DFT results

substitutional Cu impurity at a lattice site 1.2 Å beneath the (110) surface of Rh | r²SCAN+rVV10 on rescaled rev-vdW-DF2 geometries (remark: the same calculation in rev-vdW-DF2 missed its lab check on pure metals) | substitution energy E_sub (Cu on the Rh site, elemental solid reference states): 0.17 eV | energy change on moving the impurity to this site from an equivalent site 5.2 Å below the surface: -0.09 eV
fluorinated rutile GeO2(110), with 5.6 terminal F and 5.6 bridging F per nm², band of the skeletal bend at Ge bonded to two F and four O (mixed with the symmetric Ge-F stretch of F bonded to two Ge; 3 modes per cell), supercell cross-section 1.1 nm² | rev-vdW-DF2 (remark: not checked against measurements) | infrared band strength per cell for out-of-plane polarisation: 61 km/mol